With r²SCAN + Boltzmann transport, we obtain for fcc Cu(110) surface with one F adatom per surface cell (surface area per cell: 108 Å²) (remark: this method missed its lab check) a diffuse scattering fraction 1 - p (0 for specular scattering) of 0.191, a ⟨Δρ·d⟩ per surface, average over current directions, thick film of 2.51 μΩ cm nm, a (ρ − ρ_bulk)·d per surface of a thick film, current parallel to [1-10] of 1.75 μΩ cm nm, a (ρ − ρ_bulk)·d per surface of a thick film, current parallel to [001] of 3.27 μΩ cm nm, a σ_diff per defect of 8.8 Å² and a Δ(ρt)/n_d with n_d in nm⁻² (clean surface as reference) of 1.16 μΩ cm nm.

Calculations on C54 TiSi2(001) with 8.3 F atoms per nm², deposited at random and annealed (mean of 2 samples, 157 Å² surface cell, with a the shortest axis and c the longest) with PBEsol + Boltzmann transport (remark: the same calculation in r2SCAN missed its lab check on pure metals; the bare face reconstructs in this cell) yield a diffuse scattering fraction 1 - p (0 for specular scattering) of 0.581, a ⟨Δρ·d⟩ per surface, average over current directions, thick film of 9.58 μΩ cm nm, a (ρ − ρ_bulk)·d per surface of a thick film, current parallel to [100] of 10.49 μΩ cm nm and a (ρ − ρ_bulk)·d per surface of a thick film, current parallel to [010] of 8.67 μΩ cm nm.

Calculations on Al-terminated θ-CuAl2(110) with a flat, clean surface (cut leaving the top layer 0.77 Å over a (Cu) layer, smallest surface repeat unit) with LAK + Boltzmann transport (remark: the same calculation in r2SCAN missed its lab check on pure metals) yield a diffuse scattering fraction 1 - p (0 for specular scattering) of 0.241, a ⟨Δρ·d⟩ per surface, average over current directions, thick film of 3.24 μΩ cm nm, a (ρ − ρ_bulk)·d per surface of a thick film, current parallel to [001] of 2.20 μΩ cm nm, a (ρ − ρ_bulk)·d per surface of a thick film, current parallel to [1-10] of 4.26 μΩ cm nm, a degree of diffuse electron scattering 1 - p without relaxation (0 when purely specular) of 0.343 and an excess resistivity × film thickness per surface, thick-film limit, assuming completely diffuse surface scattering of 13.44 μΩ cm nm.

Calculations on fcc Ir(111) roughened by a half-monolayer strip of its own atoms between two straight steps (terrace width of about 14.1 Å, 77 Å² surface unit cell) with PBEsol + spin-orbit coupling + Boltzmann transport (remark: the same calculation in r2SCAN missed its lab check) yield a diffuse scattering fraction 1 - p (0 for specular scattering) of 0.713, a ⟨Δρ·d⟩ per surface, average over current directions, thick film of 4.44 μΩ cm nm, a thick-film resistivity increase times thickness per surface for current along [10-1], parallel to the steps of 3.72 μΩ cm nm and an excess resistivity–thickness product per surface in the thick-film limit, with current along [1-21] normal to the step edges of 5.16 μΩ cm nm.

With LAK + Boltzmann transport, we obtain for CsCl-type RhAl(110) with one Cl adatom per surface cell (surface area per cell: 100 Å²) (remark: the same calculation in r2SCAN missed its lab check on pure metals; a wider cell would probably scatter more) a diffuse scattering fraction 1 - p (0 for specular scattering) of 0.175, a ⟨Δρ·d⟩ per surface, average over current directions, thick film of 5.12 μΩ cm nm, a (ρ − ρ_bulk)·d per surface of a thick film, current parallel to [001] of 4.30 μΩ cm nm, a (ρ − ρ_bulk)·d per surface of a thick film, current parallel to [1-10] of 6.16 μΩ cm nm, a σ_diff per defect of 7.5 Å² and a Δ(ρt)/n_d with n_d in nm⁻² (clean surface as reference) of 2.21 μΩ cm nm.

With PBEsol + Boltzmann transport, we obtain for L10 TiAl(111) with one adsorbed H atom per cell (111 Å² surface cell) (remark: the same calculation in r2SCAN missed its lab check on pure metals) a diffuse scattering fraction 1 - p (0 for specular scattering) of 0.861, a ⟨Δρ·d⟩ per surface, average over current directions, thick film of 15.29 μΩ cm nm, a (ρ − ρ_bulk)·d per surface of a thick film, current parallel to [1-10] of 12.77 μΩ cm nm, a (ρ − ρ_bulk)·d per surface of a thick film, current parallel to [11-2] of 17.82 μΩ cm nm, a σ_diff per defect of 1.8 Å² and a Δ(ρt)/n_d with n_d in nm⁻² (clean surface as reference) of 0.33 μΩ cm nm.

Calculations on bcc Mo(110) roughened by 0.5 monolayer of its own atoms on random lattice sites and then with 3.6 Cl atoms per nm², deposited at random and annealed (mean of 2 samples, 112 Å² surface cell) with PBEsol + Boltzmann transport (remark: the same calculation in r2SCAN missed its lab check) yield a diffuse scattering fraction 1 - p (0 for specular scattering) of 0.802, a ⟨Δρ·d⟩ per surface, average over current directions, thick film of 8.22 μΩ cm nm, a (ρ − ρ_bulk)·d per surface of a thick film, current parallel to [001] of 9.61 μΩ cm nm and a (ρ − ρ_bulk)·d per surface of a thick film, current parallel to [1-10] of 6.83 μΩ cm nm.

Calculations on fcc Rh(111) surface with one Si adatom per surface cell (surface area per cell: 100 Å²) with LAK + Boltzmann transport (remark: the same calculation in r2SCAN missed its lab check) yield a diffuse scattering fraction 1 - p (0 for specular scattering) of 0.781, a (ρ_film − ρ_0)·t/2 for a thick film with two identical surfaces of 4.04 μΩ cm nm, a σ_diff per defect of 12.7 Å² and a Δ(ρt)/n_d with n_d in nm⁻² (clean surface as reference) of 0.66 μΩ cm nm.